Simulation summary

compound; symmetry; case; theory; average distance from the dopant site to its 4 nearest neighbors [angstrom]; lattice volume change on a per-atom basis [%]
As1 Cu3 S4; P4̄3m; tungsten dopant on a copper site (W_Cu), on 1 of 12 sublattice sites; r2SCAN; 2.225; 4.555